When In2TeSe (Cm) (-1.2% biaxial strain in the (001) plane) is calculated with PBE+D3(BJ), the largest In–ligand distance in the first coordination shell is 2.841 Å and the strain perpendicular to the (001) plane is 0.907 %. We ran PET-MAD-S 1.6 (machine-learned potential) on In$_3$PSb$_2$ (I4/mmm) (at a pressure of 2 GPa) and found that its average volume per atom is 25 Å3/atom. We ran PBE+D3(BJ) on zinc blende gallium antimonide (F$\bar{4}$3m) (remark: doubtful: the gap is so narrow that the bands may be crossed or inverted) and found that its calculated direct gap E$_g$,dir is 0.050 eV. Experimentally, it has a band gap of 0.72 eV (sphalerite). We ran PW91 on Ga$_2$Sc$_5$N$_7$ (R$\bar{3}$m) (using the Sc$_5$In$_2$N$_7$ cell parameters) and found that its calculated direct gap E$_g$,dir is 1.414 eV. When PtCu5 (Cmmm) (-2% uniaxial strain along [001]) is calculated with MEAM (force field), the elastic strain energy is 1.089 meV/atom and the σ (uniaxial, tension positive) is -1.358 GPa. When Al$_3$RuTi$_2$ (I$\bar{4}$m2) (+2.4% biaxial strain in (001), no Poisson relaxation) is calculated with PBEsol, the density of states within about 0.4 eV of the Fermi energy is 0.563 states/eV per atom, the elastic strain energy is 13.85 meV/atom and the average of the two in-plane principal stresses (tension taken as positive) is 6.201 GPa. When WHfO$_5$ (I4mm) is calculated with LDA+U, the CBM effective mass is 0.42 m0. When Cu15Al4 (P4/mmm) (-2% biaxial strain in the (001) plane) is calculated with EAM (force field), the elastic strain energy is 4.100 meV/atom and the average of the two in-plane principal stresses (tension taken as positive) is -2.792 GPa. We ran PBE on Zr2NbN3 (P-3m1) and found that its density of states within about 0.2 eV of the Fermi energy is 0.361 states/eV per atom. We ran SevenNet-0 (machine-learned potential) on Pd$_5$PtFeMn (Pmmm) (remark: without LO-TO splitting) and found that its highest optical phonon frequency at Γ is 194 cm⁻¹. We ran SCAN on Be$_2$NaGe$_2$ (P4/nmm) (remark: doubtful) and found that its density of states within about 0.2 eV of the Fermi energy is 0.241 states/eV per atom. We ran LDA on In$_4$Pt (Im$\bar{3}$m) and found that its polycrystalline longitudinal sound velocity is 3.615 km s⁻¹, its isotropic aggregate V$_S$ is 1.818 km s⁻¹ and its Debye temperature (elastic) is 210.1 K. When titanium orthosilicate (Cmmm) (biaxial ε$_∥$ = +1%, (001) plane) is calculated with r²SCAN, the CBM effective mass is 0.90 m0. We ran PBEsol on VLiF$_4$ (I4$_1$/a) (antiferromagnetic order between adjacent (001) planes) and found that its calculated direct gap E$_g$,dir is 1.331 eV. We ran PBE on Sm2V2Ni3Ge3 (Ibam) and found that its average volume per atom is 17 Å3/atom. We ran PBE on AlCoMoTi (F$\bar{4}$3m) and found that its density of states within about 0.2 eV of the Fermi energy is 1.083 states/eV per atom, its avg. Fermi velocity v$_F$ is 2.428 10⁵ m/s, its spin polarization near E$_F$ is -10.86 %, its maximum atom-resolved spin moment is 1.378 μ_B, its free-carrier plasma energy averaged over all directions is 3.961 eV and its ρ$_{0λ}$ averaged over transport directions is 9.551 10⁻¹⁶ Ω m².